{"formula": "non-crystalline Al2O3 carrying 7.2 OH per nm² of surface", "case": "F atom (in HF, which has no bond to the surface; bonded to H; donating an H bond to O) of reacted SF4 (split into F2OS (with O from the slab, with no bond to the surface), HF (with H from the slab, with no bond to the surface) and F (on Al)), 0.90 nm⁻² coverage", "xc": "r²SCAN on r²SCAN+rVV10 geometries", "remark": "one small patch, and a learned potential made the glass; the surface is metastable, as it has a lower form; other products may be lower", "ground-state Bader charge of F [e]": -0.81, "final-state Bader charge of F, including the core-hole charge [e]": -0.01, "adsorbate's uptake of Bader electrons in response to core ionisation (overstates the charge transfer)": 0.14}